## Ti2CH (space group P3m1)
DFT-r2SCAN results
volume per atom: 10 Å3/atom

## K7GdO5 (potassium gadolinium oxide) (space group P1)
DFT-r2SCAN results
volume per atom: 22 Å3/atom

## Rb3Ag3As2 (rubidium silver arsenide) (space group R-3m), (0001) slab
r²SCAN+rVV10 results
VBM depth below vacuum (semi-local functional): 2.48 eV
semilocal electron affinity χ = E_vac − EC: 0.94 eV

## WS2 doped to 10^20.6 cm⁻³ with tantalum and grown at 1100 °C with the anion chemical potential a fraction 0.6 of the way from the anion-poor to the anion-rich limit
VASP (PBEsol with hybrid band edges) results
log₁₀ of the free-hole density nh in cm⁻³: 20.60
acceptor binding energy: 0.203 eV
chemical potential excess over saturation: 0.0213 eV